Simulation summary

vdW-DF-cx gives BaSrRhH₅ in Imm2, No. 44 (-1.2% uniaxial strain along [100]) (remark: doubtful) a hole effective mass (harmonic mean over directions) of 1.581 mₑ. HISS gives ScPtCo₂ in P4/mmm, No. 123 (spins up-up-down-down) a theoretical Eg of 0.00 eV. DFT (LDA) predicts that Ca₃FeNb₂O₉ in P3̄m1, No. 164 (at 3 GPa) (remark: doubtful: the run may have ended in a false, metastable or unconverged electronic or spin state) has a net spin moment of 0.27 μB per atom. DFT (r2SCAN) gives Ti₃Mo₂Al in P4/mmm, No. 123 (at 12 GPa) a DOS within ~0.2 eV of EF of 0.937 states/eV per atom. rVV10 gives NiCuAl in Imma, No. 74 (at 4.5 GPa) a V/N of 12.5 A^3/atom. r2SCAN+SOC predicts that Sc2SnSb in Cmcm has a DOS within ~0.2 eV of EF of 0.373 states/eV per atom. GW (G0W0 from r2SCAN) gives Cs₂NaLi₂Br₅ in P1, No. 1 (+1.5% uniaxial strain along [100]) (remark: doubtful: the cell's symmetry or starting geometry may have kept it from a lower structure) a theoretical Eg of 6.74 eV. hybrid DFT (HSE06) predicts that Ti₂N₂S in P3̄m1, No. 164 has a Voigt–Reuss–Hill shear modulus of 90.73 GPa, a polycrystalline Young's modulus (Hill) of 234.5 GPa, a single-crystal elastic constant C11 of 307.1 GPa, a single-crystal elastic constant C12 of 147.0 GPa, a single-crystal elastic constant C13 of 117.0 GPa and a single-crystal elastic constant C33 of 316.1 GPa.